Simulation summary

| Crystal | Space group | Functional | ΔHf [eV per atom] |
|---|---|---|---|
| HfZrMoN3 | P3m1 | SevenNet-0 (machine-learned potential) | -1.22 |